First-principles data

With r²SCAN+rVV10, we obtain for a substrate-free ZrO2 film with a thickness of 8 cation layers, cut parallel to the (011) plane of the polar Pca21 crystal (top and bottom surfaces each with 5 adsorbed H2O per 38 Å² cell, polar direction c) (remark: not checked against measurements; includes the effect of the field from its faces' net charge) a surface excess energy per unit area relative to the parent crystal and gaseous H2O at 0 K, averaged over both sides of -0.648 J/m² and an E_rel w.r.t. monoclinic P21/c bulk and H2O(g) at 0 K of -156.4 meV per cation.
Calculations on a substrate-free HfO2 film with a thickness of 8 cation layers, cut parallel to the (011) plane of the polar Pca21 crystal (top and bottom surfaces each with 3 adsorbed HCl per 37 Å² cell, polar direction c) with LDA on r²SCAN+rVV10 geometries (remark: not checked against measurements; includes the effect of the field from its faces' net charge; it may have no barrier to the lower form; only metastable) yield a surface excess energy per unit area relative to the parent crystal and gaseous HCl at 0 K, averaged over both sides of -0.273 J/m² and an E_rel w.r.t. monoclinic P21/c bulk and HCl(g) at 0 K of -30.5 meV per cation.
With LDA on r²SCAN+rVV10 geometries, we obtain for a substrate-free Hf0.5Zr0.5O2 film with a thickness of 6 cation layers, cut parallel to the (001) plane of the polar Pca21 crystal (polar axis c, Hf and Zr in alternate planes, at +3% biaxial strain, with 1 × (OH⁻ added on the positive face and H⁺ added on the negative face) per 28 Å² cell) (remark: not checked against measurements; includes the effect of the field from its faces' net charge) an excess energy per surface area (mean of both faces, relative to the equally strained crystal and free H2O at 0 K) of 1.238 J/m² and an energy relative to the bulk monoclinic (P21/c) phase without strain and free H2O at 0 K of 531.6 meV per cation.
With r²SCAN on r²SCAN+rVV10 geometries, we obtain for a free-standing (0001) film of 2 cation layers cut from wurtzite (P63mc) AlN (2×2 cell, with 1 × (N³⁻ added on the positive face and N³⁻ taken off on the negative face) per 33 Å² cell, faces named by its polarization as cut) (remark: not checked against measurements; unsure, as the film's gap is nearly or fully closed in r2SCAN+rVV10; the film left that phase as it relaxed, and what it became depends on the search; the phase may yet survive in DFT) a slab energy in excess of the bulk crystal divided by the total area of both surfaces of 3.249 J/m², an energy relative to bulk wurtzite (P63mc) of 1689.6 meV per cation and a ΔE_vac (P+ surface minus P− surface) of 0.50 eV.
With one-shot HSE06 on r²SCAN+rVV10 orbitals and geometries, we obtain for an unsupported (100) thin film of brookite-phase TiO2 with 2 cation layers (indexed with a = 9.2 Å, b = 5.4 Å, c = 5.1 Å, no adsorbates) (remark: not checked against measurements; the film left that phase as it relaxed, and what it became depends on the search) a slab energy in excess of the bulk crystal divided by the total area of both surfaces of 0.643 J/m².
With HSE06 on r²SCAN+rVV10 geometries, we obtain for a free-standing (100) film of 2 cation layers cut from rutile (P42/mnm) GeO2 (bare) (remark: not checked against measurements; the film left that phase as it relaxed, and what it became depends on the search) a slab energy in excess of the bulk crystal divided by the total area of both surfaces of 0.501 J/m², an energy relative to bulk rutile (P42/mnm) of 396.2 meV per cation and an absolute difference in E_vac between the top and bottom surfaces of 0.00 eV.